DFT results

Crystal	Symmetry	System	Functional	Remark	ΔE_sub [eV]
scheelite HfGeO4	-	substitutional Cu on the Ge site, 1 in 4	r2SCAN+rVV10	doubtful: it includes the strain energy of another functional's geometry	6.38
tetragonal MgSnSb2	I-42d	substitutional Cu on the Mg site, 1 in 10	optB86b-vdW	doubtful: it includes the strain energy of another functional's geometry	1.15
C1b MnRhSb	-	substitutional Si on the Sb site, 1 in 8	PET-OMat-S (machine-learned potential)	-	0.14
orthorhombic La5As4Sb	Immm	substitutional Te on the As site (site 1 of 2), 1 in 12	BEEF-vdW	-	-0.60
cubic Gd2Ti2O7	Fd-3m	substitutional vanadium on the Ti site, 1 in 8	DFT-PBEsol	-	2.48
tetragonal Ca2Cu3InGa4	P-4m2	substitutional Pb on the In site, 1 in 4	DFT-r2SCAN	-	0.51
Sc5Se4S	I4/m	Te substituting for Se, 1 in 12	DFT-PBEsol	-	1.24
4H-SnS2	-	substitutional Re on the Sn site, 1 in 8	r2SCAN-L	doubtful: it includes the strain energy of another functional's geometry	0.96